We ran PET-OMat-S (machine-learned potential) on SnPdSc (P-62m, no. 189) (-1% [0001] uniaxial strain) and found that its volume per atom is 19.8 Å^3/atom.
When CoMo7 (Im-3m, no. 229) is calculated with DFT (PBEsol), the volume per atom is 14.8 Å^3/atom.
We ran DFT (PBEsol) on V7NbB8 (C2, no. 5) and found that its volume per atom is 9.2 Å^3/atom.
When Fe3B (Pnma) (+1.5% uniaxial strain along [001]) is calculated with hybrid DFT (HSE06) (remark: doubtful), the volume per atom is 10.4 Å^3/atom.